When Al1 In6 Sb7 in R3m is calculated with r2SCAN (remark: without LO-TO splitting), the highest Γ-point phonon frequency is 311 cm^-1.

We ran PBEsol on As1 In4 Sb3 in R3m (on the lattice of In4PSb3) (remark: without LO-TO splitting) and found that its highest Γ-point phonon frequency is 209 cm^-1.

We ran LDA on CsRbIn2O2 in Cm (remark: without LO-TO splitting) and found that its highest Γ-point phonon frequency is 397 cm^-1.

When Al8 Co1 Fe1 Mn2 in I4/mmm is calculated with PBEsol (remark: without LO-TO splitting), the highest Γ-point phonon frequency is 440 cm^-1.

When L12 MnNi₃ is calculated with PBEsol (remark: without LO-TO splitting), the highest Γ-point phonon frequency is 301 cm^-1.

When S5 Se3 Zr4 in Cm is calculated with GFN1-xTB (tight binding) (remark: doubtful: it relaxed to a cell whose proportions differ from the given one's by over 8%; without LO-TO splitting), the highest Γ-point phonon frequency is 283 cm^-1.

When LaAg2Ga2 in I4/mmm is calculated with r2SCAN (remark: without LO-TO splitting), the highest Γ-point phonon frequency is 219 cm^-1.

We ran r2SCAN on Cs3 P1 S3 in R3m (+1.5% uniaxial strain along [1-100], other dimensions held) (remark: without LO-TO splitting) and found that its highest Γ-point phonon frequency is 445 cm^-1.

When τ-MnAl (-1.6% biaxial strain in the (110) plane) is calculated with r2SCAN (remark: without LO-TO splitting), the highest Γ-point phonon frequency is 339 cm^-1.

When In1 N4 Sc2 Y1 in P4/mmm (+1% biaxial strain in the (001) plane) is calculated with SOGGA (remark: without LO-TO splitting), the highest Γ-point phonon frequency is 530 cm^-1.

When As2 Be1 Mg1 P2 Sn2 in P1 (+3% biaxial strain in the (001) plane) is calculated with r2SCAN (remark: without LO-TO splitting), the highest Γ-point phonon frequency is 485 cm^-1.

When Bi1 Li2 Rb4 Sb1 in Amm2 (+3% uniaxial strain along [001], other dimensions held) is calculated with r2SCAN (remark: without LO-TO splitting), the highest Γ-point phonon frequency is 407 cm^-1.

When Al1 K2 Te4 Tl1 in I4̄2m is calculated with SevenNet-0 (machine-learned potential) (remark: without LO-TO splitting), the highest Γ-point phonon frequency is 271 cm^-1.

We ran r2SCAN+D3(BJ) on AsP in P-3m1 (at 6 GPa) (remark: without LO-TO splitting) and found that its highest Γ-point phonon frequency is 439 cm^-1.

We ran GAM on Cd1 Pb1 Se2 in P4/nmm (remark: without LO-TO splitting) and found that its highest Γ-point phonon frequency is 155 cm^-1.

We ran PET-OMAD-S (machine-learned potential) on C2 Si1 Zr1 in P6₃mc (remark: without LO-TO splitting) and found that its highest Γ-point phonon frequency is 813 cm^-1.

We ran r2SCAN on Li1 Mg2 Y3 in P4/mmm (remark: without LO-TO splitting) and found that its highest Γ-point phonon frequency is 313 cm^-1.

When L21 ScCo₂Sn is calculated with LDA (remark: without LO-TO splitting), the highest Γ-point phonon frequency is 271 cm^-1.

When paraelectric BaAl₂O₄ (+5.4% shear strain between [1-100] and [0001]) is calculated with PBEsol (remark: without LO-TO splitting), the highest Γ-point phonon frequency is 913 cm^-1.

When Pd1 V1 in P4/mmm is calculated with PET-OMAD-S (machine-learned potential) (remark: without LO-TO splitting), the highest Γ-point phonon frequency is 245 cm^-1.

We ran r2SCAN on Au2 Mg1 Mn1 N2 Ni4 in I4/mmm (-1% biaxial strain in the (100) plane) (remark: not the ground state; without LO-TO splitting) and found that its highest Γ-point phonon frequency is 659 cm^-1.

When Au2 F6 Ti1 in P3̄1m (on the lattice of Ag2TiF6) is calculated with r2SCAN (remark: without LO-TO splitting), the highest Γ-point phonon frequency is 609 cm^-1.

When Co1 Hf4 in I4/m (at 6 GPa) is calculated with r2SCAN (remark: without LO-TO splitting), the highest Γ-point phonon frequency is 175 cm^-1.

When F2 Hf1 O3 Sr2 in P4/nmm is calculated with SevenNet-l3i5 (machine-learned potential) (remark: without LO-TO splitting), the highest Γ-point phonon frequency is 719 cm^-1.